First-principles data

When Sr3Au2Sn7 (space group P2/m) is calculated with DFT (r2SCAN), the unscreened Drude plasma frequency ħω_p is 3.52 eV, the lowest of the three principal unscreened plasma energies is 2.15 eV, the lowest-energy plasmon is 12.02 eV, the localized surface plasmon resonance quality factor −ε_1/ε_2 at 633 nm is 0.42, the solar absorptance α_s (opaque) is 35 % and the daylight transmittance of a 10 nm film is 26 %.